Computed values

tetragonal HfZrPt₁₂In₂ [I4/mmm], +4.5% biaxial strain in (110), no Poisson relaxation / r2SCAN / density of states within about 0.4 eV of the Fermi energy 0.519 states/eV per atom / energy relative to the unstrained structure 86.39 meV atom⁻¹ / average in-plane normal stress (+ tensile, − compressive) 16.70 GPa
triclinic BeAg₂SnTe₄ [P1] / r²SCAN-L / density of states within about 0.4 eV of the Fermi energy 0.210 states/eV per atom
orthorhombic LuSe₅ [Cmcm], +3% biaxial strain in (010), no Poisson relaxation / optB88-vdW / density of states within about 0.4 eV of the Fermi energy 0.604 states/eV per atom
trigonal HfNbS₄ [P3̄m1], uniaxial strain ∥ [11̄00]: +2.4% / r²SCAN+rVV10 / density of states within about 0.4 eV of the Fermi energy 0.352 states/eV per atom / energy relative to the unstrained structure 5.306 meV atom⁻¹ / σ (uniaxial, tension positive) 3.410 GPa